DFT results

Crystal; Space group; Functional; Formation energy from the elements [eV/atom]
AcSn₃; Pm3̄m, cubic; DFT-LDA; -0.56
CrN₂; P6̄m2, hexagonal; r2SCAN meta-GGA; -0.33